At the r2SCAN+U level, SrBiFeTiO6 [P21] shows a shear modulus G of 66 GPa and a Young's modulus E of 168 GPa.
According to r2SCAN+U, Sr2MnMoO6 (strontium manganese molybdenum oxide) [P2_1/c, No. 14] has a formation energy per atom of -2.65 eV per atom.
According to r²SCAN, Nb2ReB2 (niobium rhenium boride) [P4/mbm, No. 127] has a shear modulus G of 205 GPa and a Young's modulus E of 501 GPa.
At the r2SCAN+rVV10 level, Ca4MgAl2Si3O14 [P1, No. 1] shows a calculated energy gap of 4.94 eV.
According to r²SCAN, Mo2In intermetallic [P-3m1, No. 164] has a formation energy per atom of 0.22 eV per atom.
At the r2SCAN+rVV10 level, Cd2Sn2Sb3N [C2, No. 5] shows a net magnetic moment μ of 0.00 μ_B/atom.
According to r²SCAN, Gd2AlGe6 (gadolinium aluminum germanide) [C2/m, No. 12] has a formation energy per atom of -0.44 eV per atom.
According to r²SCAN, La36Mo5O66(SO6) [P-1, No. 2] has a volume of 15.9 Å³/atom.
At the r²SCAN level, the (100) L10 CrPt surface [P4/mmm, No. 123] shows a work function φ of 4.36 eV.
At the r²SCAN level, MnCo4 intermetallic [I4/m, No. 87] shows a magnitude of the spin polarization at the Fermi level of 57 %.
According to HSEsol, Cd16Zn7BeSe16S8 [Pm, No. 6] has a calculated SOC-corrected band gap of 1.91 eV, a theoretical density of 5.36 g/cm^3 and an energy above the lowest-energy combination of other phases of 30 meV/atom.
According to r2SCAN+rVV10, the (100) C2SO4F4 surface [P2_1/c, No. 14] has a surface energy σ of 0.08 J/m^2.
According to r²SCAN, HfFe3Co8Ga4 intermetallic [R-3m, No. 166] has a maximum on-site magnetic moment of 2.98 μB, a magnetisation μ0M of 1.01 T, a magnitude of the spin polarization at the Fermi level of 28 % and an energy of the lowest non-ferromagnetic order relative to the ferromagnetic state of 12 meV per magnetic atom.
According to GGA-PBEsol, SrPd5Sn3 intermetallic [Pnma, No. 62] has a shear modulus G of 24 GPa and a Young's modulus E of 67 GPa.
According to r2SCAN+rVV10, the (10-11) surface of Rh5Te8 (rhodium telluride) [P-3m1, No. 164] has a surface energy σ of 0.70 J/m^2.
According to r²SCAN, BiScO4 (bismuth scandium oxide) [P2/c, No. 13] has a theoretical density of 6.97 g/cm^3, an energy above the lowest-energy combination of other phases of 23 meV/atom and an atomization energy per atom of 5.08 eV per atom.
According to r²SCAN, the (10-13) C40 tantalum disilicide surface [P6_422, No. 181] has a surface energy σ of 2.39 J/m^2.
At the r2SCAN+rVV10 level, the (210) surface of ZrSn2Se4 (zirconium tin selenide) [Pbam, No. 55] shows a surface energy σ of 0.21 J/m^2.
According to r²SCAN, Li2AgGa2 intermetallic [R-3m, No. 166] has a net magnetic moment μ of 0.00 μ_B/atom.
According to HSE, KAg2SbS4 [I-42m, No. 121] has a calculated energy gap of 1.41 eV.
At the r²SCAN level, Ca2Ni3Si5 (calcium nickel silicide) [Ibam, No. 72] shows a theoretical density of 4.35 g/cm^3, an energy above the lowest-energy combination of other phases of -1 meV/atom, an atomization energy per atom of 4.74 eV per atom and a density of states at the Fermi level of 0.33 per eV per atom.
At the r2SCAN+rVV10 level, Y2RhGa3 intermetallic [Cm, No. 8] shows a theoretical density of 6.97 g/cm^3, an energy above the lowest-energy combination of other phases of 39 meV/atom, an atomization energy per atom of 4.77 eV per atom and a density of states at the Fermi level of 0.57 per eV per atom.
At the RPBE level, TiNi6Zn5 intermetallic [Cmmm, No. 65] (slab: large) shows a hydrogen adsorption energy calculated with the RPBE functional of -0.55 eV, a sulfur adsorption energy calculated with the RPBE functional of -1.97 eV and a RPBE adsorption energy difference E_ads(H) − E_ads(S) of 1.42 eV.
At the r2SCAN+rVV10 level, CrB-type ScSi [Cmcm] shows a theoretical density of 3.37 g/cm^3, an energy above the lowest-energy combination of other phases of -78 meV/atom, an atomization energy per atom of 5.41 eV per atom and a density of states at the Fermi level of 0.48 per eV per atom. In experiments on it, the density is 3.363 g/cm³ (X-ray).
At the r²SCAN level, Ba4Ag4Ge2Te9 [Pbam] (elements: metals) (remark: another defect is cheaper) shows a formation energy of the most stable exchange antisite pair of 1.89 eV.
At the r²SCAN level, the (110) surface of BaAu2Bi2 [P21/m] shows a work function φ of 3.47 eV.
At the r²SCAN level, Tb5ZnS4 (terbium zinc sulfide) [I4/m, No. 87] shows a volume of 22.0 Å³/atom.
At the r²SCAN level, WIr2 intermetallic [Pnma, No. 62] shows a formation energy of the most stable exchange antisite pair of 1.64 eV.
At the r2SCAN+rVV10 level, Cu2ZnSiSeS3 [Pc, No. 7] shows a formation energy per atom of -0.62 eV per atom.
According to HSE, Sr11Cd6Sb12 (strontium cadmium antimonide) [C2/m, No. 12] has a calculated lowest direct bandgap of 0.83 eV and a calculated SOC-corrected band gap of 0.66 eV.
At the the study of adsorption in HSE06 (starting from r2SCAN's structures) level, the (11-3) surface of LaAu2Al3 intermetallic [C2/m, No. 12] shows a HSE06 adsorption energy of OH of -1.48 eV, a HSE06 adsorption energy of Cl of -1.92 eV and a HSE06 adsorption energy of Cl relative to that of OH of -0.435 eV.
At the r²SCAN level, CoNiSi4 [R-3m] shows a formation energy per atom of -0.42 eV per atom.